| crystal | symmetry | system | functional | remark | result |
|---|---|---|---|---|---|
| orthorhombic Ca2BN2F | Pnma, No. 62 | Ni-on-B substitution, 1 of 8 replaced | TM | - | total spin magnetic moment of the cell 1 Bohr magnetons; largest local spin magnetic moment μ_spin 0.515 Bohr magnetons |
| monoclinic Ti5V3C4 | Cm, No. 8 | neutral Ti monovacancy (site 2 of 5), supercell size: 36 atoms | MS-B86bl | - | density of states within about 0.4 eV of the Fermi energy 0.743 states/eV per atom |
| α-TiAu | - | Ga-on-Ti substitution, 1 of 16 replaced | r2SCAN+SOC | - | energy of substitution 0.75 eV |
| LiGaO2 | I-42d | (110) surface, 4.7 Å film | HSE06 | - | mean nearest-neighbour (NN) spacing 1.790 Å; separation of the film's two opposite outermost atomic planes 3.242 Å; minimum distance between any two atoms 1.725 Å |
| orthorhombic Y2NiGe6 | Amm2, No. 38 | - | HSE06 | - | density of states within about 0.2 eV of the Fermi energy 0.206 states/eV per atom |
| YRhBi2 | C2/m | - | HSE06 | doubtful: it includes the strain energy of another functional's geometry | ΔHf -0.69 eV per atom |
| trigonal CaMg8Y3 | P3m1, No. 156 | neutral C at an interstitial site, supercell size: 36 atoms | HSEsol | - | density of states within about 0.4 eV of the Fermi energy 0.654 states/eV per atom |
| LiCuZnHfS4 | P222 | - | LDA | - | average electron effective mass 0.49 mₑ |